Q: What does r²SCAN+rVV10 give for Sn(NMe2)4 adsorbed on bare rutile SnO2(110) (coverage 0.78 per nm², intact)?
A: The shortest bond from adsorbate N to surface Sn is 2.35 angstrom, the maximum adsorption-induced Sn–N bond length change is 0.122 angstrom, the maximum adsorption-induced C–N bond length change is 0.044 angstrom and the maximum adsorption-induced C–H bond length change is -0.011 angstrom.